Simulation summary

revTPSS predicts that Au substituting for Al in MgAl2O4 [I41/amd] (1 in 8) (remark: doubtful: it includes the strain energy of another functional's geometry) has a substitution energy of 9.55 eV.
DFT-HSE06 gives orthorhombic CoGa2 [#70] a calculated band gap of 0.00 eV.
DFT-HSE06 predicts that the point defect Co(Ir) (next to 6 Ga and 7 Ir) in monoclinic Ir2Ga [#10] (1 out of 16) has a density of states within about 0.4 eV of the Fermi level of 0.360 states/eV per atom.
DFT-HSE06 gives monoclinic LaYS3 [#11] a formation energy of -2.39 eV/atom.
DFT-HSE06 gives the (010) surface of Fe5Ni [C2/m] (7.3 Å film) (remark: not the ground state) a spin polarisation near the Fermi level of -35.60 % and a largest spin moment on one atom of 3.238 μB.
PET-OMAD-S (machine-learned potential) predicts that Mo4GaGeC2 [P-6m2] (remark: without LO-TO splitting) has a highest zone-center phonon frequency of 615 cm-1.
DFT-HSE06 gives the point defect Li(Hg) in rhombohedral ordered Cd0.5Hg0.25Zn0.25Te [#160] (1 out of 4) a substitution energy of -0.43 eV.
DFT-HSE06 predicts that half-Heusler ZrRhSb has a shear modulus (Hill average) of 73.71 GPa, a Young's modulus (Hill average) of 190.9 GPa, an elastic constant C11 of 248.2 GPa, an elastic constant C12 of 108.5 GPa, an elastic constant C44 of 76.40 GPa and a Poisson's ratio (Hill average) of 0.295.
DFT-HSE06 predicts that a (001)-oriented film of VMo11 (≈13-Å-thick layer, film plane {110} in the underlying cubic frame, outermost Mo exchanged for W) has a calculated band gap of 0.00 eV.
DFT-HSE06 predicts that the tetragonal RhCu4Al5(110) surface [#83] (thickness t = 13.9 Å) has a work function of 4.18 eV.
DFT-HSE06 predicts that the point defect V(Pb)[0] in trigonal PbCd2STe2 [#156] (24-atom cell, chemical potentials of the pure elements) (remark: doubtful: it includes the strain energy of another functional's geometry) has a formation energy of 2.38 eV.
rVV10 gives Sn2GeS3Se3 [P3m1] a calculated gap between filled and empty levels of 0.138 eV.